First-principles data

According to r2SCAN meta-GGA, the (100) facet of Cu<sub>2</sub>InFeSe<sub>4</sub> (I-42m) (5.6 Å film) has a DOS near E<sub>F</sub> (about ±0.2 eV) of 0.449 states/eV per atom, a near-E<sub>F</sub> spin polarization of 95.86 % and a highest spin magnetic moment among all atomic sites of 3.281 μ_B.
According to r2SCAN meta-GGA, Nb<sub>4</sub>Au (C2/m) has a DOS near E<sub>F</sub> (about ±0.2 eV) of 0.872 states/eV per atom.
According to HISS, the (101) surface of Ca5Pd4Ag (P4/mmm) (13.7 Å film) has a DOS near E<sub>F</sub> (about ±0.2 eV) of 0.378 states/eV per atom.
At the GGA-PBEsol level, the (10-10) facet of BaRh<sub>2</sub>In (R-3m) (6.7 Å film) shows a DOS near E<sub>F</sub> (about ±0.2 eV) of 0.948 states/eV per atom.
According to DFT-LDA, NiIn<sub>6</sub>Bi<sub>2</sub> (P-62m) (remark: doubtful) has a DOS near E<sub>F</sub> (about ±0.2 eV) of 0.411 states/eV per atom.
According to HSE06 hybrid DFT, the (11-20) facet of Sr<sub>2</sub>NiCu (R3m) (6.2 Å film) has a DOS near E<sub>F</sub> (about ±0.2 eV) of 0.686 states/eV per atom.
At the HSE06 hybrid DFT level, FePt5Zn4 (P4/mmm) shows a DOS near E<sub>F</sub> (about ±0.2 eV) of 0.238 states/eV per atom, a near-E<sub>F</sub> spin polarization of -20.86 % and a highest spin magnetic moment among all atomic sites of 3.579 μ_B.
According to r2SCAN meta-GGA, MnAu<sub>2</sub>Sn<sub>6</sub> (Immm) has a DOS near E<sub>F</sub> (about ±0.2 eV) of 0.385 states/eV per atom, a near-E<sub>F</sub> spin polarization of 7.51 % and a highest spin magnetic moment among all atomic sites of 3.849 μ_B.